First-principles data

crystal & system & method & remark & result \\
\hline
C interstitial at the Al-terminated θ-CuAl$_{2}$(001)–N-terminated WC-type TaN(0001) coincidence interphase boundary & one solute per 1.08 nm² of interface, lattice-matched at 3:15 surface cells with a 15° twist, mismatch strain of 0.1% and -3.7% taken up by TaN & RPBE & the same calculation in r2SCAN missed its lab check; an idealized interface, with no sites tried inside the TaN; the fracture surfaces are metastable; the conductor would break within itself first & Δ(2γ_int) per solute atom in the Rice-Wang model, solute on the TaN fracture surface (negative = embrittling) 0.45 eV \\
interfacial Mg in the Ru(0001)/N-TiN(111) coincidence interface (N-terminated TiN) & one solute per 1.01 nm² of interface, lattice-matched at 16:13 surface cells with a 13.9° twist, mismatch strain of 0.3% and 0.3% taken up by TiN & RPBE & the same calculation in r2SCAN missed its lab check; an idealized interface, with no sites tried inside the TiN & Δ(2γ_int) per solute atom in the Rice-Wang model, solute on the TiN fracture surface (negative = embrittling) -0.78 eV \\
Zr on the Al site at the (112)[1$\bar{1}$0] symmetric tilt grain boundary in θ-CuAl$_{2}$ & Γ = 1/0.83 atoms/nm² & RPBE & not checked against measurements; the fracture surfaces are metastable & Rice-Wang change in work of separation per solute atom, solute left in its as-cleaved position (negative if embrittling) 1.62 eV \\
chlorine solute at the Σ11[1$\bar{1}$0](113) symmetrical tilt grain boundary in face-centered cubic silver & Γ = 1/0.70 atoms/nm² & r²SCAN & only its sign was checked against measurements & Rice-Wang change in work of separation per solute atom, solute at its most stable site on either fracture surface (negative if embrittling) -1.87 eV; work of separation with solute minus that without, per area (solute at the most stable site of either fracture surface) -0.43 J m-2 \\
interstitial F at the metastable form of the coincidence interface of C54 TiSi2(001) with N-terminated wurtzite AlN(000-1) & a single solute atom per 0.79 nm², 4:9 in-plane cell ratio, misoriented by 0.1°, AlN strained 2.5%/1.9%, shortest axis taken as a and longest as c & PBEsol & the same calculation in r2SCAN missed its lab check; an idealized interface, with no sites tried inside the AlN; the clean interface may be only metastable; a lower, rearranged form on a fracture surface isn't counted; the conductor would break within itself first; the fracture surfaces are metastable & Δ(2γ_int) per solute atom in the Rice-Wang model, solute on the TiSi$_{2}$ fracture surface (negative = embrittling) -1.06 eV \\
In at the Σ13 (510)[001] symmetric tilt grain boundary in bcc Mo & one solute atom per 0.76 nm² & RPBE & only its sign in r2SCAN was checked against measurements & Rice-Wang change in work of separation per solute atom, solute at its most stable site on either fracture surface (negative if embrittling) -1.46 eV \\